trigonal Sr2CaF6 [P-3m1], (01-12) face by r2SCAN+rVV10 => surface energy γ 0.63 J m-2
monoclinic YZr3N5 [Cm], (001) face by r²SCAN => surface energy γ 1.31 J m-2
SiB12C2 [Cm], (31-1) surface by r²SCAN (remark: may be polar) => surface energy γ 2.97 J m-2
tetragonal V6WRu [I4/mmm], (114) face by r²SCAN => surface energy γ 3.00 J m-2
hexagonal ordered Ta0.75Nb0.25N [P-62m], (21-30) face by r²SCAN => surface energy γ 3.02 J m-2
monoclinic MgRhCuCdSb2 [Cc], (10-1) face by r2SCAN+rVV10 => surface energy γ 1.08 J m-2
orthorhombic TiVB3 [Cmcm], (131) face by PBEsol => surface energy γ 3.52 J m-2
tetragonal ScIn(PO4)2 [I-4m2], (310) face by r²SCAN => surface energy γ 0.88 J m-2
hexagonal Zr2AuN [P63/mmc], (10-10) face by r²SCAN => surface energy γ 1.48 J m-2
TaTe2I2 [C2/m], (100) surface by r2SCAN+rVV10 => surface energy γ 0.19 J m-2
orthorhombic ordered W0.5Mo0.5Pt2 [Pmmm], (010) face by r²SCAN => surface energy γ 2.52 J m-2
tetragonal ZrPtAu [I4mm], (110) face by r²SCAN => surface energy γ 1.47 J m-2